First-principles data

Formula; Space group; Case; Theory; Remark; Result
intermetallic Nb3Au2; #139; cobalt incorporated on the gold sublattice (Co_Au), 1 out of 10; r²SCAN; -; "unit cell dimension a 3.381 angstrom; c lattice constant 15.27 angstrom; doped-site bond distance d_avg, averaged over the 14 nearest neighbours 2.981 angstrom; ΔV_atom/V_atom -1.313 %"
intermetallic In4Au3SnBi; #156; -; DFT-LDA; -; electronic DOS in a window of about ±0.4 eV centered on the Fermi energy 0.376 states/eV per atom
niobium chromium selenide (NbCr2Se6); #12; isolated sheet, N = 2 layers; HISS; doubtful: this k-mesh is coarse for a metal; work function Φ 6.34 eV
Ga6Al15Si2P19; #1; pair in the far arrangement; DFT-LDA; -; maximum spin magnetic moment on a single atom 0.000 μ_B
tantalum digermanide; #153; antimony incorporated on the germanium sublattice (Sb_Ge), 1 out of 18; OFR2; doubtful: it includes the strain energy of another functional's geometry; substitutional energy 0.96 eV
sodium bifluoride; #58; -; DFT-LDA; -; electron band mass 0.59 m_0
Pd5Au4Bi; P4/mmm; (110) surface, 7.1 Å film; HSE; doubtful: it includes the strain energy of another functional's geometry; surface formation energy 0.92 J/m^2
LaRu2GeP; #107; (100) face, 4.1 Å thick film; r2SCAN+SOC; -; surface formation energy 1.80 J/m^2
Au6Sn2Bi; C2/c; -; GGA-PBEsol; -; electronic DOS in a window of about ±0.4 eV centered on the Fermi energy 0.375 states/eV per atom
W3SiO8; #21; -; WC; doubtful: it includes the strain energy of another functional's geometry; enthalpy of mixing ΔH_mix from the I41/amd end members WO2 and SiO2 67.71 meV atom⁻¹
sodium palladium oxide (Na2PdO3); #12; neutral interstitial lithium atom (Li_i), 36 atoms/cell; BLYP; -; "total spin moment per cell 1 μ_B; maximum spin magnetic moment on a single atom 0.505 μ_B"
intermetallic Ir2NiCu2Al3; #35; -; GGA-PBEsol; -; electronic DOS in a window of about ±0.4 eV centered on the Fermi energy 0.532 states/eV per atom
Cs2NH5; #8; (010) face, 10.9 Å thick film; r²SCAN; -; ionization potential (IP) 3.22 eV
intermetallic TiTaWRu; #99; -; r2SCAN+rVV10; -; electronic DOS in a window of about ±0.4 eV centered on the Fermi energy 0.533 states/eV per atom
Zr4CuC2N; #166; neutral carbon-on-nitrogen antisite defect (C_N), 32-atom simulation cell, with respect to the elemental phases; GGA-PBEsol; -; formation energy E_f 1.83 eV
vanadium diselenide; #187; -; HSE06+D3(BJ); -; maximum spin magnetic moment on a single atom 1.348 μ_B
W2B; I4/mcm; (101) surface, 5.4 Å film; AM05; doubtful: it includes the strain energy of another functional's geometry; surface formation energy 3.87 J/m^2
silver thallium chromium chloride (AgTl2CrCl6); #12; (010) face, 10.3 Å thick film; r²SCAN; doubtful: it includes the strain energy of another functional's geometry; surface formation energy 0.25 J/m^2
orthorhombic perovskite lanthanum yttrium oxide; -; (100) face, 6.0 Å thick film; GGA-PBEsol; -; ionization potential (IP) 5.20 eV
Cd3Zn4S3Te4; #160; bismuth incorporated on the tellurium sublattice (Bi_Te) (next to 1 Cd and 3 Zn), 1 out of 12; r²SCAN; doubtful; "total spin moment per cell 0.213 μ_B; maximum spin magnetic moment on a single atom 0.043 μ_B"
intermetallic PtZn4Ag4; #8; -; r²SCAN; doubtful: the cells may differ in a second way, such as a distortion that only some of them made, so their differences needn't come from the stated change; electronic DOS in a window of about ±0.4 eV centered on the Fermi energy 0.266 states/eV per atom
intermetallic TiTaW4; #65; (100) face, 8.9 Å thick film; HSE; doubtful: it includes the strain energy of another functional's geometry; surface formation energy 3.21 J/m^2
orthorhombic copper germanate; -; selenium incorporated on the germanium sublattice (Se_Ge), x_Se = 12.5%; r2SCAN+rVV10; not the ground state; "total spin moment per cell 8 μ_B; maximum spin magnetic moment on a single atom 0.715 μ_B"
intermetallic CaGa2Sn; #62; bismuth incorporated on the tin sublattice (Bi_Sn), 1 out of 8; vdW-DF2; doubtful; electronic DOS in a window of about ±0.4 eV centered on the Fermi energy 0.310 states/eV per atom